First-principles data

Within LDA, InB3N4 (P-6m2) is found to have an E_form of 0.60 eV per atom.

TaAlN2 (P-6) was studied in SevenNet-0 (machine-learned potential), where its E_form equals -0.84 eV per atom.

Within PBE, ordered Mg0.25Zn0.75S (Cm) is found to have an E_form of -0.95 eV per atom.

ScLuGa2O6 (P-3m1) was studied in MACE-MPA-0 (machine-learned potential), where its E_form equals -2.89 eV per atom.

Within rVV10, TaSSe (R3m) is found to have an E_form of -0.94 eV per atom.

Within r2SCAN, FePI (Pmn21) is found to have an E_form of 0.09 eV per atom.

Within r²SCAN+SOC, In2CS (R3m) (remark: doubtful: it includes the strain energy of another functional's geometry) is found to have an E_form of 0.09 eV per atom.

Within RPBE, HfZrO4 (I41/a) is found to have an E_form of -3.43 eV per atom.